First-principles data

Pd12GaTe20Cl3 (space group P-3m1) / r2SCAN+rVV10 / net spin moment 0.00 μB/atom